r2SCAN run on excess oxygen atom in a-Ti₃₅Al₁₅N₅₀, in one cell, at the highest saddle of the easiest endless path, with nearby atoms Ti 1.86, Ti 1.95, N 2.51 Å away (remark: a learned potential made the glass; no mode is imaginary here, as the unstable one also moves the host) finished: lowest of the three local vibrational mode (LVM) frequencies of O in the frozen host = 154 cm^-1, partial-Hessian vibrational frequency (only the O atom displaced, middle of three modes) = 457 cm^-1, highest of the three O vibrational frequencies with host atoms fixed = 577 cm^-1
rev-vdW-DF2 run on transition state of oxygen in-diffusion at the Al–Co-terminated CoAl(110) surface, end states: most stable surface site and most stable subsurface site down to 2.15 Å, moving atom: the most weakly adsorbed of 7 O per cell (10.3 nm⁻²), others remain adsorbed (remark: magnetic, but relaxed without spin) finished: frozen-host vibration frequency of the oxygen atom for the softer of its two modes transverse to the path = 547 cm^-1, higher of the two O vibrational frequencies perpendicular to the path (host atoms fixed) = 762 cm^-1
rev-vdW-DF2 run on O at a subsurface interstitial site of Al-terminated Al₃Ta(110), 1.4 × 10¹⁴ O atoms/cm², most stable position in the 2.15–4.3 Å depth range finished: smallest of the three oxygen vibration frequencies in the rigid-lattice approximation = 227 cm^-1, intermediate frequency among the three frozen-host vibrational modes of the oxygen atom = 262 cm^-1, highest of the three vibrational frequencies of O (host atoms fixed) = 470 cm^-1
rev-vdW-DF2 run on interstitial O atom in the subsurface layers of the Ni/Si-terminated NiSi(111) slab, axes b < a < c, the most weakly bound atom of an adsorbed layer of 10.4 O atoms/nm² (8 per cell), with the others left on the surface, most stable site up to 2.15 Å deep (remark: the layer reconstructs the surface, and other reconstructions may be lower; metastable, as a structure with another adatom moved lies lower) finished: smallest of the three oxygen vibration frequencies in the rigid-lattice approximation = 262 cm^-1, intermediate frequency among the three frozen-host vibrational modes of the oxygen atom = 386 cm^-1, highest of the three vibrational frequencies of O (host atoms fixed) = 792 cm^-1
r2SCAN run on excess oxygen atom in a-Ti₃₅Si₂₂N₄₃, one cell, ground-state site, nearby Ti at 1.94, 1.98, 2.05 and 2.39 Å (remark: a learned potential made the glass) finished: lowest of the three local vibrational mode (LVM) frequencies of O in the frozen host = 368 cm^-1, partial-Hessian vibrational frequency (only the O atom displaced, middle of three modes) = 439 cm^-1, highest of the three O vibrational frequencies with host atoms fixed = 577 cm^-1
rev-vdW-DF2 run on interstitial oxygen beneath the stepped Ir(211) surface, least strongly bound atom of the O adlayer (9.6 nm⁻², 7 per cell), lowest-energy site at a depth of up to 2.15 Å, other adatoms remaining on the surface (remark: metastable, as a structure with another adatom moved lies lower) finished: smallest of the three oxygen vibration frequencies in the rigid-lattice approximation = 529 cm^-1, intermediate frequency among the three frozen-host vibrational modes of the oxygen atom = 580 cm^-1, highest of the three vibrational frequencies of O (host atoms fixed) = 630 cm^-1
rev-vdW-DF2 run on subsurface interstitial O under the Co/Si-terminated CoSi(100) surface, 1.3 O atoms/nm², most stable site 2.15 to 4.3 Å deep finished: smallest of the three oxygen vibration frequencies in the rigid-lattice approximation = 504 cm^-1, intermediate frequency among the three frozen-host vibrational modes of the oxygen atom = 604 cm^-1, highest of the three vibrational frequencies of O (host atoms fixed) = 614 cm^-1
rev-vdW-DF2 run on atomic O on the Si-terminated C54-TiSi2(111) surface, axes a < b < c, the most weakly bound atom of an adsorbed layer of 10.3 O atoms/nm² (7 per cell), with the others left on the surface, most stable site (remark: the clean surface is partly reconstructed; metastable, as a structure with one of the layer's atoms under the surface lies lower) finished: smallest of the three oxygen vibration frequencies in the rigid-lattice approximation = 205 cm^-1, intermediate frequency among the three frozen-host vibrational modes of the oxygen atom = 393 cm^-1, highest of the three vibrational frequencies of O (host atoms fixed) = 759 cm^-1
r2SCAN run on excess oxygen atom in a-W₂N, in one simulation cell, at the highest saddle point of the most favorable long-range diffusion path, 1.96, 2.03 and 2.05 Å from neighboring W atoms (remark: a learned potential made the glass; no mode is imaginary here, as the unstable one also moves the host) finished: lowest of the three local vibrational mode (LVM) frequencies of O in the frozen host = 345 cm^-1, partial-Hessian vibrational frequency (only the O atom displaced, middle of three modes) = 421 cm^-1, highest of the three O vibrational frequencies with host atoms fixed = 682 cm^-1
r2SCAN run on excess oxygen atom in a-Ta₅₀C₂₅N₂₅, in one simulation cell, at the highest saddle point of the most favorable long-range diffusion path, 1.94, 2.16 and 2.17 Å from neighboring Ta atoms (remark: a learned potential made the glass; no mode is imaginary here, as the unstable one also moves the host) finished: lowest of the three local vibrational mode (LVM) frequencies of O in the frozen host = 338 cm^-1, partial-Hessian vibrational frequency (only the O atom displaced, middle of three modes) = 417 cm^-1, highest of the three O vibrational frequencies with host atoms fixed = 656 cm^-1
rev-vdW-DF2 run on O(ads) on the Si-terminated (10-12) face of NbSi₂, weakest-bound O at 4.9 atoms/nm² (5/cell), most stable site, others still adsorbed finished: smallest of the three oxygen vibration frequencies in the rigid-lattice approximation = 250 cm^-1, intermediate frequency among the three frozen-host vibrational modes of the oxygen atom = 498 cm^-1, highest of the three vibrational frequencies of O (host atoms fixed) = 719 cm^-1
r2SCAN run on excess oxygen atom in a-Ti₃₇Al₂₇C₃₆, one cell, ground-state site, nearby Ti at 1.96, 1.98, 2.01 and 2.04 Å (remark: a most stable site has a host atom moved to another place, and a lower one may have been missed; a learned potential made the glass) finished: lowest of the three local vibrational mode (LVM) frequencies of O in the frozen host = 350 cm^-1, partial-Hessian vibrational frequency (only the O atom displaced, middle of three modes) = 448 cm^-1, highest of the three O vibrational frequencies with host atoms fixed = 593 cm^-1
rev-vdW-DF2 run on atomic O on the Cu(110) surface, 1.8 O atoms/nm², most stable site finished: smallest of the three oxygen vibration frequencies in the rigid-lattice approximation = 282 cm^-1, intermediate frequency among the three frozen-host vibrational modes of the oxygen atom = 388 cm^-1, highest of the three vibrational frequencies of O (host atoms fixed) = 426 cm^-1
r2SCAN run on excess oxygen atom in a-Ta₃₆Si₁₄N₅₀, in one cell, at the highest saddle of the easiest endless path, with nearby atoms Si 1.67, Ta 2.02, Ta 2.08 Å away (remark: a learned potential made the glass; no mode is imaginary here, as the unstable one also moves the host) finished: lowest of the three local vibrational mode (LVM) frequencies of O in the frozen host = 233 cm^-1, partial-Hessian vibrational frequency (only the O atom displaced, middle of three modes) = 621 cm^-1, highest of the three O vibrational frequencies with host atoms fixed = 705 cm^-1
r2SCAN run on excess oxygen atom in a-Ta₄N, in one cell, at the most stable site, with nearby atoms Ta 2.11, Ta 2.12, Ta 2.14, Ta 2.16, Ta 2.20 Å away (remark: a learned potential made the glass) finished: lowest of the three local vibrational mode (LVM) frequencies of O in the frozen host = 390 cm^-1, partial-Hessian vibrational frequency (only the O atom displaced, middle of three modes) = 486 cm^-1, highest of the three O vibrational frequencies with host atoms fixed = 554 cm^-1
rev-vdW-DF2 run on interstitial O atom in the subsurface layers of the Al/Rh-terminated RhAl(110) slab, 8 O adatoms per cell (10.6 nm⁻²), the most weakly bound one moved to its preferred site between 2.15 and 4.3 Å deep while the rest remain adsorbed (remark: the layer reconstructs the surface, and other reconstructions may be lower; a whole plane shifted sideways, so it may depend on the slab's size) finished: smallest of the three oxygen vibration frequencies in the rigid-lattice approximation = 313 cm^-1, intermediate frequency among the three frozen-host vibrational modes of the oxygen atom = 504 cm^-1, highest of the three vibrational frequencies of O (host atoms fixed) = 581 cm^-1
rev-vdW-DF2 run on transition state for diffusion of O into the Si-terminated tetragonal WSi2(112) surface, end states: most stable surface site and most stable subsurface site down to 2.15 Å, moving atom: the most weakly adsorbed of 8 O per cell (9.7 nm⁻²), others remain adsorbed (remark: the layer reconstructs the surface, and other reconstructions may be lower) finished: frozen-host vibration frequency of the oxygen atom for the softer of its two modes transverse to the path = 403 cm^-1, higher of the two O vibrational frequencies perpendicular to the path (host atoms fixed) = 493 cm^-1
rev-vdW-DF2 run on transition state for diffusion of O into the ferromagnetic Co(0001) surface, θ_O = 2.1 atoms/nm², between the lowest surface minimum and the lowest subsurface minimum at depth ≤ 2.15 Å finished: frozen-host vibration frequency of the oxygen atom for the softer of its two modes transverse to the path = 588 cm^-1, higher of the two O vibrational frequencies perpendicular to the path (host atoms fixed) = 590 cm^-1
rev-vdW-DF2 run on O at a subsurface interstitial site of Si-terminated Mo₃Si(110), energetically most favourable site up to 2.15 Å into the slab, at 1.5 O atoms per square nanometre finished: smallest of the three oxygen vibration frequencies in the rigid-lattice approximation = 338 cm^-1, intermediate frequency among the three frozen-host vibrational modes of the oxygen atom = 372 cm^-1, highest of the three vibrational frequencies of O (host atoms fixed) = 710 cm^-1
rev-vdW-DF2 run on transition state for diffusion of O into the Al-terminated γ-TiAl(110) surface, indices of the four-atom cell, 1.5 O atoms/nm², between its most stable site up to 2.15 Å deep and that 2.15 to 5 Å deep finished: frozen-host vibration frequency of the oxygen atom for the softer of its two modes transverse to the path = 402 cm^-1, higher of the two O vibrational frequencies perpendicular to the path (host atoms fixed) = 418 cm^-1
r2SCAN run on excess oxygen atom in a-W₂C, in one cell, at the most stable site, with nearby atoms W 2.07, W 2.08, W 2.12, W 2.14, W 2.19 Å away (remark: a learned potential made the glass) finished: lowest of the three local vibrational mode (LVM) frequencies of O in the frozen host = 419 cm^-1, partial-Hessian vibrational frequency (only the O atom displaced, middle of three modes) = 452 cm^-1, highest of the three O vibrational frequencies with host atoms fixed = 598 cm^-1
rev-vdW-DF2 run on atomic O on the Ru(10-10) surface, 1.4 O atoms/nm², most stable site finished: smallest of the three oxygen vibration frequencies in the rigid-lattice approximation = 306 cm^-1, intermediate frequency among the three frozen-host vibrational modes of the oxygen atom = 314 cm^-1, highest of the three vibrational frequencies of O (host atoms fixed) = 514 cm^-1
rev-vdW-DF2 run on transition state for O diffusion into Si-terminated TaSi₂(10-12), θ_O = 1.0 atoms/nm², between the lowest energy minima in the depth ranges 0–2.15 Å and 2.15–4.3 Å finished: frozen-host vibration frequency of the oxygen atom for the softer of its two modes transverse to the path = 540 cm^-1, higher of the two O vibrational frequencies perpendicular to the path (host atoms fixed) = 669 cm^-1
rev-vdW-DF2 run on subsurface interstitial O under the Ru/Si-terminated CsCl-type RuSi(110) surface, energetically most favourable site up to 2.15 Å into the slab, at 1.4 O atoms per square nanometre finished: smallest of the three oxygen vibration frequencies in the rigid-lattice approximation = 405 cm^-1, intermediate frequency among the three frozen-host vibrational modes of the oxygen atom = 431 cm^-1, highest of the three vibrational frequencies of O (host atoms fixed) = 540 cm^-1
rev-vdW-DF2 run on transition state for diffusion of O into the Si-terminated tetragonal MoSi2(112) surface, end states: most stable surface site and most stable subsurface site down to 2.15 Å, moving atom: the most weakly adsorbed of 4 O per cell (4.8 nm⁻²), others remain adsorbed finished: frozen-host vibration frequency of the oxygen atom for the softer of its two modes transverse to the path = 462 cm^-1, higher of the two O vibrational frequencies perpendicular to the path (host atoms fixed) = 587 cm^-1
rev-vdW-DF2 run on subsurface interstitial O under the ferromagnetic Ni(111) surface, 2.1 O atoms/nm², most stable site 2.15 to 4.3 Å deep finished: smallest of the three oxygen vibration frequencies in the rigid-lattice approximation = 442 cm^-1, intermediate frequency among the three frozen-host vibrational modes of the oxygen atom = 443 cm^-1, highest of the three vibrational frequencies of O (host atoms fixed) = 466 cm^-1
rev-vdW-DF2 run on atomic O on the Si-terminated CoSi2(111) surface, the most weakly bound atom of an adsorbed layer of 10.1 O atoms/nm² (5 per cell), with the others left on the surface, most stable site (remark: the layer reconstructs the surface, and other reconstructions may be lower; metastable, as a structure with a displaced host atom lies lower) finished: smallest of the three oxygen vibration frequencies in the rigid-lattice approximation = 258 cm^-1, intermediate frequency among the three frozen-host vibrational modes of the oxygen atom = 460 cm^-1, highest of the three vibrational frequencies of O (host atoms fixed) = 718 cm^-1
r2SCAN run on excess oxygen atom in a-Ta₅₀N₃₂O₁₈, one cell, ground-state site, nearby Ta at 2.00, 2.09, 2.11 and 2.17 Å (remark: a learned potential made the glass) finished: lowest of the three local vibrational mode (LVM) frequencies of O in the frozen host = 402 cm^-1, partial-Hessian vibrational frequency (only the O atom displaced, middle of three modes) = 517 cm^-1, highest of the three O vibrational frequencies with host atoms fixed = 644 cm^-1
rev-vdW-DF2 run on saddle-point configuration for an inward O hop at the Pd(111) surface, θ_O = 1.7 atoms/nm², between the lowest energy minima in the depth ranges 0–2.15 Å and 2.15–4.3 Å finished: frozen-host vibration frequency of the oxygen atom for the softer of its two modes transverse to the path = 615 cm^-1, higher of the two O vibrational frequencies perpendicular to the path (host atoms fixed) = 616 cm^-1
rev-vdW-DF2 run on the transition state for diffusion of O into the Al/Sc-terminated Al3Sc(111) surface, 1.1 O atoms/nm², between its most stable site on the surface and that up to 2.15 Å deep finished: frozen-host vibration frequency of the oxygen atom for the softer of its two modes transverse to the path = 324 cm^-1, higher of the two O vibrational frequencies perpendicular to the path (host atoms fixed) = 544 cm^-1
r2SCAN run on excess oxygen atom in a-Ru₅₀Ta₅₀, in one cell, at the most stable site, with nearby atoms Ta 2.07, Ta 2.11, Ta 2.12, Ta 2.27, Ta 2.29 Å away (remark: a learned potential made the glass) finished: lowest of the three local vibrational mode (LVM) frequencies of O in the frozen host = 323 cm^-1, partial-Hessian vibrational frequency (only the O atom displaced, middle of three modes) = 394 cm^-1, highest of the three O vibrational frequencies with host atoms fixed = 545 cm^-1
rev-vdW-DF2 run on atomic oxygen on Rh(111), weakest-bound O at 10.6 atoms/nm² (6/cell), most stable site, others still adsorbed finished: smallest of the three oxygen vibration frequencies in the rigid-lattice approximation = 402 cm^-1, intermediate frequency among the three frozen-host vibrational modes of the oxygen atom = 410 cm^-1, highest of the three vibrational frequencies of O (host atoms fixed) = 524 cm^-1